Simulation summary

Task: estimate the AMSET without the carriers' screening of phonons (r²SCAN's bands fitted to HSE06's, with spin-orbit coupling) result for orthorhombic MgCd₂ZnO₄ (Imma, no. 74).
Answer: polar optical phonon (POP) fraction of intrinsic electron scattering at 600 K 99 %, best-to-worst-axis S²σ ratio at 600 K from AMSET, at the electron concentration that maximizes the best-axis S²σ 1.0, maximum n-type power factor along the best axis at 600 K (AMSET) 2.2 μW/(cm K²), σ (AMSET, n_e = 10¹⁹ cm⁻³, T = 600 K) 61 S/cm and electron mobility at n = 10¹⁹ cm⁻³ and 600 K (AMSET) 38 cm2/V·s

Q: What does AMSET without the carriers' screening of phonons (r²SCAN's bands fitted to HSE06's, with spin-orbit coupling) give for monoclinic SbAsTe₃ (C2/m, no. 12) (temperature: 600, bands: hse06, carriers: electrons, doping: 19)?
A: The polar optical phonon (POP) fraction of intrinsic electron scattering at 600 K is 84 %, the polar optical phonon scattering rate of electrons in the pure crystal at 600 K is 56.4 per ps, the σ (AMSET, n_e = 10¹⁹ cm⁻³, T = 600 K) is 156 S/cm and the AMSET thermopower at n = 10¹⁹ cm⁻³ and T = 600 K is -328 μV K⁻¹.

Q: What does DFT-r2SCAN give for orthorhombic Cd₂SbAs (Pca2₁, no. 29) (temperature: 600, carriers: electrons, doping: 19)?
A: The polar optical phonon (POP) fraction of intrinsic electron scattering at 600 K is 89 %, the polar optical phonon scattering rate of electrons in the pure crystal at 600 K is 52.0 per ps, the σ (AMSET, n_e = 10¹⁹ cm⁻³, T = 600 K) is 195 S/cm, the CBM deformation potential E_def is 3.0 eV and the AMSET input high-frequency relative permittivity is 19.4.

Q: What does AMSET without the carriers' screening of phonons (r²SCAN's bands fitted to HSE06's, with spin-orbit coupling) give for orthorhombic NaGaBiSb₃ (Pnma, no. 62) (temperature: 600, bands: hse06, carriers: electrons, doping: 19)?
A: The polar optical phonon (POP) fraction of intrinsic electron scattering at 600 K is 79 %, the polar optical phonon scattering rate of electrons in the pure crystal at 600 K is 38.1 per ps, the σ (AMSET, n_e = 10¹⁹ cm⁻³, T = 600 K) is 184 S/cm and the AMSET thermopower at n = 10¹⁹ cm⁻³ and T = 600 K is -281 μV K⁻¹.

Task: estimate the AMSET without the carriers' screening of phonons (r²SCAN's bands fitted to HSE06's, with spin-orbit coupling) result for Ag2GaAlTe4 (I-42m) (temperature: 600, bands: hse06, carriers: electrons, doping: 19).
Answer: polar optical phonon (POP) fraction of intrinsic electron scattering at 600 K 88 %, polar optical phonon scattering rate of electrons in the pure crystal at 600 K 34.8 per ps, σ (AMSET, n_e = 10¹⁹ cm⁻³, T = 600 K) 230 S/cm and AMSET thermopower at n = 10¹⁹ cm⁻³ and T = 600 K -221 μV K⁻¹

Task: estimate the AMSET without the carriers' screening of phonons (r²SCAN's bands fitted to HSE06's, with spin-orbit coupling) result for 2H-MoTe₂ (P6₃/mmc, no. 194).
Answer: polar optical phonon (POP) fraction of intrinsic electron scattering at 600 K 85 %, best-to-worst-axis S²σ ratio at 600 K from AMSET, at the electron concentration that maximizes the best-axis S²σ 1.1, maximum n-type power factor along the best axis at 600 K (AMSET) 115.1 μW/(cm K²), σ (AMSET, n_e = 10¹⁹ cm⁻³, T = 600 K) 161 S/cm and electron mobility at n = 10¹⁹ cm⁻³ and 600 K (AMSET) 101 cm2/V·s

Q: What does AMSET without the carriers' screening of phonons (r²SCAN's bands fitted to HSE06's, with spin-orbit coupling) give for tetragonal Ag₂ZnGeTe₄ (I4̄, no. 82) (temperature: 600, bands: hse06, carriers: electrons, doping: 19)?
A: The polar optical phonon (POP) fraction of intrinsic electron scattering at 600 K is 79 %, the polar optical phonon scattering rate of electrons in the pure crystal at 600 K is 30.8 per ps, the σ (AMSET, n_e = 10¹⁹ cm⁻³, T = 600 K) is 163 S/cm and the AMSET thermopower at n = 10¹⁹ cm⁻³ and T = 600 K is -283 μV K⁻¹.

Task: estimate the AMSET without the carriers' screening of phonons (r²SCAN's bands fitted to HSE06's, with spin-orbit coupling) result for orthorhombic CdSbAs (I2₁2₁2₁, no. 24) (temperature: 600, bands: hse06, carriers: electrons, doping: 19).
Answer: polar optical phonon (POP) fraction of intrinsic electron scattering at 600 K 90 %, polar optical phonon scattering rate of electrons in the pure crystal at 600 K 55.1 per ps, σ (AMSET, n_e = 10¹⁹ cm⁻³, T = 600 K) 224 S/cm and AMSET thermopower at n = 10¹⁹ cm⁻³ and T = 600 K -224 μV K⁻¹

Q: What does AMSET without the carriers' screening of phonons (r²SCAN's bands fitted to HSE06's, with spin-orbit coupling) give for monoclinic Tl₄Si₂Te₅Se (C2, no. 5)?
A: The polar optical phonon (POP) fraction of intrinsic electron scattering at 600 K is 92 %, the best-to-worst-axis S²σ ratio at 600 K from AMSET, at the electron concentration that maximizes the best-axis S²σ is 2.2, the maximum n-type power factor along the best axis at 600 K (AMSET) is 12.1 μW/(cm K²), the σ (AMSET, n_e = 10¹⁹ cm⁻³, T = 600 K) is 30 S/cm and the electron mobility at n = 10¹⁹ cm⁻³ and 600 K (AMSET) is 19 cm2/V·s.

Q: What does AMSET without the carriers' screening of phonons (r²SCAN's bands fitted to HSE06's, with spin-orbit coupling) give for tetragonal Cd₄BeSe₅ (I4̄, no. 82)?
A: The polar optical phonon (POP) fraction of intrinsic electron scattering at 600 K is 97 %, the best-to-worst-axis S²σ ratio at 600 K from AMSET, at the electron concentration that maximizes the best-axis S²σ is 1.0, the maximum n-type power factor along the best axis at 600 K (AMSET) is 3.9 μW/(cm K²), the σ (AMSET, n_e = 10¹⁹ cm⁻³, T = 600 K) is 152 S/cm and the electron mobility at n = 10¹⁹ cm⁻³ and 600 K (AMSET) is 95 cm2/V·s.

Task: estimate the DFT-r2SCAN result for cubic BiRhSe (P2₁3, no. 198) (temperature: 600, carriers: electrons, doping: 19).
Answer: polar optical phonon (POP) fraction of intrinsic electron scattering at 600 K 85 %, polar optical phonon scattering rate of electrons in the pure crystal at 600 K 27.5 per ps, σ (AMSET, n_e = 10¹⁹ cm⁻³, T = 600 K) 162 S/cm, CBM deformation potential E_def 3.2 eV and AMSET input high-frequency relative permittivity 26.8

Q: What does AMSET without the carriers' screening of phonons (r²SCAN's bands fitted to HSE06's, with spin-orbit coupling) give for CsInSb4 (Pnma) (temperature: 600, bands: hse06, carriers: electrons, doping: 19)?
A: The polar optical phonon (POP) fraction of intrinsic electron scattering at 600 K is 82 %, the polar optical phonon scattering rate of electrons in the pure crystal at 600 K is 42.0 per ps, the σ (AMSET, n_e = 10¹⁹ cm⁻³, T = 600 K) is 184 S/cm and the AMSET thermopower at n = 10¹⁹ cm⁻³ and T = 600 K is -257 μV K⁻¹.

Task: estimate the AMSET without the carriers' screening of phonons (r²SCAN's bands fitted to HSE06's, with spin-orbit coupling) result for trigonal In₂GaAlSiTe₄ (P3̄m1, no. 164).
Answer: polar optical phonon (POP) fraction of intrinsic electron scattering at 600 K 84 %, best-to-worst-axis S²σ ratio at 600 K from AMSET, at the electron concentration that maximizes the best-axis S²σ 91.9, maximum n-type power factor along the best axis at 600 K (AMSET) 33.2 μW/(cm K²), σ (AMSET, n_e = 10¹⁹ cm⁻³, T = 600 K) 92 S/cm and electron mobility at n = 10¹⁹ cm⁻³ and 600 K (AMSET) 57 cm2/V·s

Task: estimate the AMSET without the carriers' screening of phonons (r²SCAN's bands fitted to HSE06's, with spin-orbit coupling) result for monoclinic In₂Al₂GeTe₄ (C2, no. 5) (temperature: 600, bands: hse06, carriers: electrons, doping: 19).
Answer: polar optical phonon (POP) fraction of intrinsic electron scattering at 600 K 83 %, polar optical phonon scattering rate of electrons in the pure crystal at 600 K 69.0 per ps, σ (AMSET, n_e = 10¹⁹ cm⁻³, T = 600 K) 74 S/cm and AMSET thermopower at n = 10¹⁹ cm⁻³ and T = 600 K -397 μV K⁻¹

Q: What does AMSET without the carriers' screening of phonons (r²SCAN's bands fitted to HSE06's, with spin-orbit coupling) give for β-As₂Te₃ (temperature: 600, bands: hse06, carriers: electrons, doping: 19)?
A: The polar optical phonon (POP) fraction of intrinsic electron scattering at 600 K is 85 %, the polar optical phonon scattering rate of electrons in the pure crystal at 600 K is 39.0 per ps, the σ (AMSET, n_e = 10¹⁹ cm⁻³, T = 600 K) is 383 S/cm and the AMSET thermopower at n = 10¹⁹ cm⁻³ and T = 600 K is -301 μV K⁻¹.

Task: estimate the AMSET without the carriers' screening of phonons (r²SCAN's bands fitted to HSE06's, with spin-orbit coupling) result for orthorhombic K₂CdSn (Cmcm, no. 63) (temperature: 600, bands: hse06, carriers: electrons, doping: 19).
Answer: polar optical phonon (POP) fraction of intrinsic electron scattering at 600 K 90 %, polar optical phonon scattering rate of electrons in the pure crystal at 600 K 131.9 per ps, σ (AMSET, n_e = 10¹⁹ cm⁻³, T = 600 K) 37 S/cm and AMSET thermopower at n = 10¹⁹ cm⁻³ and T = 600 K -310 μV K⁻¹